## beta-Si3N4 (P63/m), (0001) surface, 7.3 Å film
PET-MAD-S 1.6 (machine-learned potential) results
surface energy: 3.00 J/m²
expt.: Si3N4 (phase not stated): mean surface energy = 1.8 J/m² (powder, clean, not oxidised)

## KCdSb (P4/nmm), (100) surface, 4.8 Å film
DFT (r2SCAN) results
surface energy: 0.35 J/m²